{"formula": "SrRh3Pb2", "sg": "P6mm", "xc": "r2SCAN", "volume [Å^3/atom]": 21.7}
{"formula": "Na3GaSnO5", "sg": "Pna21, no. 33", "xc": "r2SCAN", "volume [Å^3/atom]": 14.5}